Formula; Space group; Case; Theory; Result
HgZn2Te3; Cmc21; -; HSE06 hybrid DFT; V/N 30.9 Å³/atom
tetragonal Sr₃PbS₄; I4/mmm; carriers: both; HSE06 hybrid DFT; "HSE06 conduction-band effective mass in the light-mass direction 0.14 m_e; largest principal electron effective mass (HSE06) 17.84 m_e; n-type DOS effective mass m_d* at the HSE06 level 0.74 m_e; assured electron DOS mass m_de calculated with the HSE06 hybrid functional 0.74 m_e; N_v*K* (electrons, HSE06) 6.3; assured electron Fermi-surface complexity factor N_v*K* at the HSE06 level 6.3"
monoclinic Cs₃Ca₂Mo₂O₈(AsO₄); C2/c; -; r2SCAN meta-GGA; "density 4.18 g/cm^3; energy above the lowest-energy combination of other phases 44 meV per atom; cohesive energy 5.10 eV per atom"
InGaS2; Pmn21; -; r2SCAN+rVV10; "density 4.70 g/cm^3; energy above the lowest-energy combination of other phases 47 meV per atom; cohesive energy 3.65 eV per atom"